When Si5Ge3Sn2 (R3m) (at 1 gigapascals) is calculated with DFT (PBEsol), the DOS near EF (about ±0.2 eV) is 0.082 states/eV per atom. When RhPtGe (F-43m) is calculated with DFT-LDA (remark: without LO-TO splitting), the highest phonon wavenumber at q = 0 (without LO–TO splitting) is 261 cm⁻¹. When TaPt (P4/mmm) is calculated with DFT-LDA, the frequency of the lowest Γ-point optical mode (negative values denote imaginary frequencies) is 120.9 cm⁻¹. We ran HSE03+SOC on TiNb3C2P2 (P3m1) and found that its DOS near EF (about ±0.2 eV) is 0.236 states/eV per atom. We ran r2SCAN meta-GGA on VInO3 (R-3) and found that its orientationally averaged effective hole mass (harmonic average) is 4.407 mₑ and its largest atomic spin magnetic moment is 1.641 μ_B. We ran DFT (PBEsol) on In5Ga2P5As2 (R3m) ((0001)-plane biaxial strain: -1.5%) and found that its strain-induced change in total energy is 4.929 meV per atom and its half-trace of the in-plane stress tensor (compression negative) is -2.181 GPa. We ran HSE06 hybrid DFT on MoAu5 (Cmmm) (remark: not the ground state) and found that its V/N is 17.7 Å³/atom. We ran PBEsol+DMFT on Ti2Ru2C3 (C2/m) and found that its theoretical band gap is 0.00 eV.